Simulation summary

oxygen vacancy (V_O) close to the interface between amorphous Al2O3 and amorphous SiO2, 0.9 Å into the amorphous SiO2 from interface 1, total charge +1, reaction: Si-H-Si → Si-Si + H on a nearby anion by r2SCAN + transition-state theory with a kT/h prefactor (remark: one path at one site in one model; not checked against measurements) → base-10 logarithm of the zero-point-corrected forward rate in s⁻¹ at 125 °C -1.6, base-10 logarithm of the zero-point-corrected forward rate in s⁻¹ at 400 °C 4.5, log10(k_rev/s⁻¹) with zero-point energy correction at 125 °C 1.8, log10(k_rev/s⁻¹) with zero-point energy correction at 400 °C 6.5
a Si dangling bond (backed by two O and one Si) near the interface of SiO2 on Si(001) (model 2), 0.9 Å into the amorphous SiO2 from interface 1, total charge 0, reaction: Si-H + NH3 → Si-NH2 + H2 by HSE06 + transition-state theory with a kT/h prefactor (remark: one path at one site in one model; not checked against measurements) → base-10 logarithm of the zero-point-corrected forward rate in s⁻¹ at 125 °C -1.6, base-10 logarithm of the zero-point-corrected forward rate in s⁻¹ at 400 °C 4.6, log10(k_rev/s⁻¹) with zero-point energy correction at 125 °C 3.4, log10(k_rev/s⁻¹) with zero-point energy correction at 400 °C 7.5